DFT results

| formula | symmetry | theory | result |
|---|---|---|---|
| cubic LiSnSb | F-43m, no. 216 | r2SCAN meta-GGA | magnetic moment 0.00 μB per atom |
| orthorhombic GaPH2Br2 | Imm2, no. 44 | a learned potential, harmonic, on a structure that the potential relaxed and DFT didn't | MLIP-predicted lowest ω_opt(Γ) (< 0 if imaginary) 47 cm⁻¹; MLIP highest zone-center phonon frequency without the non-analytical correction 2491 cm⁻¹; phonon ω_min over cell-doubling q (ML potential, < 0 if imaginary) 19 cm⁻¹; frequency of the most unstable phonon mode with a machine-learned interatomic potential (negative, or 0 if all modes are stable) 0 cm⁻¹; maximum phonon frequency (machine-learning potential) 2492 cm⁻¹; MLIP-predicted mean phonon wavenumber 528 cm⁻¹ |